a Si dangling bond (backed by two Si and one O) near the interface of La-doped HfO2/SiO2 on Si(001), 0.4 Å into the Si from interface 4, the lower (001) face of Si against SiO2, Fermi level at the VBM of Si, against H2 molecules / HSE (remark: one site in one model; not checked against measurements) / E_f from the H-passivated site, q = +1: 1.13 eV / E_f from the H-passivated site, q = 0: 1.39 eV / E_f from the H-passivated site, q = -1: 2.52 eV
SiO2 on Si(001), Si dangling bond (backed by three Si, a model of the Pb1 centre) near the interface, 0.7 Å into the Si from interface 2, Fermi level at the VBM of Si, against H2 molecules / HISS (remark: one site in one model; not checked against measurements) / E_f from the H-passivated site, q = +1: 1.33 eV / E_f from the H-passivated site, q = 0: 1.28 eV / E_f from the H-passivated site, q = -1: 2.56 eV
C₃≡Si• defect near the nitrided SiO2/4H-SiC interface on the (0001) and (000-1) faces, 0.7 Å into the 4H-SiC from interface 1, the Si face, (0001), of 4H-SiC against nitrided SiO2, Fermi level at the VBM of 4H-SiC, against H2 molecules / HSE (remark: one site in one model; not checked against measurements) / E_f from the H-passivated site, q = +1: 0.05 eV / E_f from the H-passivated site, q = 0: 1.59 eV / E_f from the H-passivated site, q = -1: 4.42 eV